Computed values

InAl2Sb3(010) slab (space group Cc), 13.3 Å slab by DFT-HSE06 → CBM depth below vacuum 3.83 eV
AgIn2Te3I(010) slab (space group Cm), 11.1 Å slab by DFT-PBEsol → CBM depth below vacuum 4.33 eV
Hf2TiS6, neutral S_Hf in a sheet, 36 atoms/cell by r2SCAN+D3(BJ) (remark: doubtful) → CBM depth below vacuum 5.29 eV
YMoN3 (space group P21/m), (010) surface, 3.6 Å film by DFT-HSE06 → CBM depth below vacuum 2.37 eV
In2Te3 (space group C2/m), two-dimensional crystal, 2-layer slab by HSE06+D3 → CBM depth below vacuum 3.90 eV
Rb3Mn2Br7 (space group I4/mmm), (100) surface, 7.9 Å film by HISS (remark: not the ground state) → CBM depth below vacuum 2.26 eV
InGa2AlSe6(001) slab (space group C2/c), 13.0 Å slab by DFT-r2SCAN → CBM depth below vacuum 4.80 eV
CaTiF6 (space group C2/m), (100) surface, 12.3 Å film by HISS → CBM depth below vacuum 3.93 eV